According to r2SCAN meta-GGA, hexagonal Nd-Pt-Sn compound NdPtSn(0001) surface in P-62m, hexagonal (Nd3Pt-terminated, with Pt2Sn3 beneath) has a work function of 3.0 eV.
At the r2SCAN meta-GGA level, the (011) face of monoclinic lithium europium iridium oxide (LiEu2IrO6) in P2_1/c, monoclinic (terminated by a half-occupied layer of Li, with O beneath) shows a work function of 3.7 eV.
According to r2SCAN meta-GGA, the (001) face of tetragonal lanthanum iron germanide (LaFe2Ge2) in I4/mmm, tetragonal (La-terminated, with Ge beneath) has a work function of 2.4 eV.
According to r2SCAN meta-GGA, the (001) face of orthorhombic barium palladium arsenide (BaPdAs2) in Cmcm, orthorhombic (BaPdAs2-terminated, with BaPdAs2 beneath) has a work function of 3.4 eV.
According to r2SCAN meta-GGA, hexagonal Mo-Ru compound MoRu7(10-10) surface in P-6m2, hexagonal (terminated by 2 Ru, with 2 Ru and MoRu beneath) has a work function of 4.7 eV.
According to r2SCAN meta-GGA, the (111) surface of Hf3Zn3N in Fd-3m (ending in N (out of Zn3N) over Zn) has a work function of 4.0 eV.
At the r2SCAN meta-GGA level, the (01-12) face of rhombohedral barium manganese scandium oxide (Ba4Mn3ScO12) in R-3m, rhombohedral (BaO-terminated, with BaO beneath) shows a work function of 3.6 eV.
At the r2SCAN meta-GGA level, the (111) surface of Mn3Si in Fm-3m (ending in Mn over Mn and Si) shows a work function of 3.9 eV.
At the r2SCAN meta-GGA level, the (011) surface of MnRhGe in Ima2 (ending in Ge over Mn2Rh2, Ge, 2 Rh, 2 Ge, Mn and Mn) shows a work function of 4.5 eV.
According to r2SCAN meta-GGA, the (010) face of monoclinic barium bismuth oxide (Ba3BiO6) in P2_1/c, monoclinic (O-terminated, with O and BaO beneath) has a work function of 5.3 eV.
At the r2SCAN meta-GGA level, the (21-31) face of hexagonal lanthanum manganese copper phosphide (La2Mn3Cu9P7) in P-6, hexagonal (P-terminated, with Mn2CuP3 beneath) shows a work function of 4.1 eV.
According to r2SCAN meta-GGA, the (001) face of orthorhombic strontium iridium oxide (SrIrO4) in Pbcm, orthorhombic (O-terminated, with IrO beneath) has a work function of 6.8 eV.
At the r2SCAN meta-GGA level, tetragonal Sc-Pd-In compound ScPd2In4(001) surface in P4/mmm, tetragonal (terminated by a half-occupied layer of Pd, with 2 In beneath) shows a work function of 4.2 eV.
According to r2SCAN meta-GGA, the (110) surface of TiGeSi in Cmcm (ending in Ti over Si) has a work function of 3.5 eV.
According to r2SCAN meta-GGA, D022 Pd3Ta(001) surface (terminated by 2 Pd, with TaPd beneath) has a work function of 4.3 eV.
At the r2SCAN meta-GGA level, the (104) surface of Sc4Mg3Hf in P4/mmm (ending in Sc4Mg3Hf over Sc4Mg3Hf) shows a work function of 3.9 eV.